Computed values

Q: What does r2SCAN+SOC give for famatinite-type Cu<sub>3</sub>SbSe<sub>4</sub>?
A: The electronic DOS in a window of about ±0.4 eV centered on the Fermi energy is 0.338 states/eV per atom.

Task: estimate the MVS result for Lu substituting for Nb (Lu<sub>Nb</sub>) in beta-Nb<sub>2</sub>C (on 1 of 18 sublattice sites).
Answer: electronic DOS in a window of about ±0.4 eV centered on the Fermi energy 0.510 states/eV per atom

Task: estimate the r2SCAN+SOC result for alpha-Ta<sub>2</sub>C (No. 164).
Answer: electronic DOS in a window of about ±0.4 eV centered on the Fermi energy 0.219 states/eV per atom

Task: estimate the DFT (PBEsol) result for Mg substituting for Sn (Mg<sub>Sn</sub>) in Ca<sub>3</sub>Al<sub>4</sub>Sn<sub>2</sub> (No. 157) (on 1 of 6 sublattice sites).
Answer: electronic DOS in a window of about ±0.4 eV centered on the Fermi energy 0.390 states/eV per atom

Task: estimate the HSE06 hybrid DFT result for the neutral Al vacancy (V<sub>Al</sub>) (site 3 of 5) in Pt<sub>3</sub>NiCuAl<sub>7</sub> (No. 38) (24 atoms/cell).
Answer: electronic DOS in a window of about ±0.4 eV centered on the Fermi energy 0.362 states/eV per atom

Task: estimate the optB88-vdW result for In substituting for Sn (In<sub>Sn</sub>) (site 1 of 3) in Sn<sub>5</sub>Te<sub>6</sub> (No. 12) (on 1 of 15 sublattice sites).
Answer: electronic DOS in a window of about ±0.4 eV centered on the Fermi energy 0.500 states/eV per atom

Q: What does DFT-LDA give for a neutral As vacancy (next to 5 Sc and 1 Ti) in Sc4TiAs5 (I4/m) (40-atom cell)?
A: The electronic DOS in a window of about ±0.4 eV centered on the Fermi energy is 0.416 states/eV per atom.

Q: What does vdW-DF-C09 give for La substituting for Ba (La<sub>Ba</sub>) in Ba<sub>2</sub>TiRuO<sub>6</sub> (No. 65) (on 1 of 6 sublattice sites)?
A: The electronic DOS in a window of about ±0.4 eV centered on the Fermi energy is 0.367 states/eV per atom, the spin polarization near the Fermi level is -9.05 %, the net spin magnetisation per cell is 2.649 Bohr magnetons and the maximum local spin moment is 0.617 Bohr magnetons.

Q: What does rVV10 give for a neutral Nb antisite on the W site (Nb<sub>W</sub>) in TiW<sub>2</sub>NbSe<sub>8</sub> (No. 187) (36 atoms/cell)?
A: The electronic DOS in a window of about ±0.4 eV centered on the Fermi energy is 0.495 states/eV per atom.

Task: estimate the r2SCAN meta-GGA result for a neutral Ta vacancy in Hf3Ta2NbC6 (P-1) (24-atom cell).
Answer: electronic DOS in a window of about ±0.4 eV centered on the Fermi energy 0.226 states/eV per atom

Task: estimate the AM05 result for Co<sub>6</sub>Ni<sub>7</sub>Cu (No. 156).
Answer: electronic DOS in a window of about ±0.4 eV centered on the Fermi energy 1.159 states/eV per atom, spin polarization near the Fermi level -62.58 % and maximum local spin moment 1.664 Bohr magnetons

Q: What does DFT (PBEsol) give for Mn2FeInN (P4/mmm) (remark: doubtful: it relaxed to a cell whose proportions differ from the given one's by over 8%)?
A: The electronic DOS in a window of about ±0.4 eV centered on the Fermi energy is 0.933 states/eV per atom, the spin polarization near the Fermi level is -8.87 % and the maximum local spin moment is 1.214 Bohr magnetons.

Q: What does r2SCAN meta-GGA give for Mn substituting for Co (Mn<sub>Co</sub>) (next to 5 Co and 8 Fe) in Fe<sub>6</sub>Co<sub>4</sub>PdNi (No. 99) (with 25% manganese)?
A: The electronic DOS in a window of about ±0.4 eV centered on the Fermi energy is 0.697 states/eV per atom, the spin polarization near the Fermi level is -35.58 %, the net spin magnetisation per cell is 26.43 Bohr magnetons and the maximum local spin moment is 3.075 Bohr magnetons.

Task: estimate the r2SCAN meta-GGA result for a neutral Ru-on-Zr antisite (next to 6 Ni, 1 Ru, 5 V and 4 Zr) in Zr4V4RuNi3 (Amm2) (36-atom cell).
Answer: electronic DOS in a window of about ±0.4 eV centered on the Fermi energy 1.021 states/eV per atom

Q: What does HISS give for La<sub>2</sub>Cu<sub>4</sub>ZnSi<sub>3</sub> (No. 21)?
A: The electronic DOS in a window of about ±0.4 eV centered on the Fermi energy is 0.318 states/eV per atom.

Q: What does r2SCAN meta-GGA give for a neutral Ru-on-P antisite in SrRu2P2 (I4/mmm) (25-atom cell)?
A: The electronic DOS in a window of about ±0.4 eV centered on the Fermi energy is 0.599 states/eV per atom.

Q: What does HISS give for the neutral Mg vacancy (V<sub>Mg</sub>) (site 1 of 3) in Mg<sub>5</sub>Ta<sub>3</sub>N<sub>8</sub> (No. 166) (32 atoms/cell)?
A: The electronic DOS in a window of about ±0.4 eV centered on the Fermi energy is 0.000 states/eV per atom.

Q: What does r2SCAN meta-GGA give for Sc<sub>3</sub>Ni<sub>8</sub>In (No. 160)?
A: The electronic DOS in a window of about ±0.4 eV centered on the Fermi energy is 0.792 states/eV per atom.

Q: What does HSE06 hybrid DFT give for Ba<sub>7</sub>Bi<sub>3</sub>O<sub>2</sub> (No. 139)?
A: The electronic DOS in a window of about ±0.4 eV centered on the Fermi energy is 0.403 states/eV per atom.

Q: What does HSE06 hybrid DFT give for BaIr<sub>2</sub>BP (No. 107)?
A: The electronic DOS in a window of about ±0.4 eV centered on the Fermi energy is 0.197 states/eV per atom.

Task: estimate the DFT (PBEsol) result for Pb substituting for Al (Pb<sub>Al</sub>) (next to 4 Al, 2 Mo and 6 Ti) in Ti<sub>4</sub>MoAl<sub>3</sub> (No. 8) (on 1 of 15 sublattice sites).
Answer: electronic DOS in a window of about ±0.4 eV centered on the Fermi energy 0.839 states/eV per atom

Task: estimate the HSE06 hybrid DFT result for Se substituting for As (Se<sub>As</sub>) in BaAg<sub>4</sub>As<sub>2</sub> (No. 136) (on 1 of 8 sublattice sites).
Answer: electronic DOS in a window of about ±0.4 eV centered on the Fermi energy 0.146 states/eV per atom

Q: What does HISS give for the neutral S vacancy (V<sub>S</sub>) (site 6 of 8) in Zr<sub>2</sub>WMoS<sub>8</sub> (No. 6) (24 atoms/cell) (remark: doubtful: the average over energy may be far from the value at the Fermi level itself, and can even change the other way)?
A: The electronic DOS in a window of about ±0.4 eV centered on the Fermi energy is 0.213 states/eV per atom.

Q: What does GAM give for Zr substituting for Sc (Zr<sub>Sc</sub>) (next to 3 Al, 4 Cu, 1 Ir and 6 Sc) in Sc<sub>4</sub>IrCu<sub>2</sub>Al (No. 166) (on 1 of 16 sublattice sites)?
A: The electronic DOS in a window of about ±0.4 eV centered on the Fermi energy is 0.692 states/eV per atom.